Calculations on a (110)-oriented rutile vanadium(IV) oxide surface (P4_2/mnm, No. 136) (outermost layer O, subsurface V2O2) with r²SCAN yield a directionally averaged tensile surface stress of 2.0 N/m.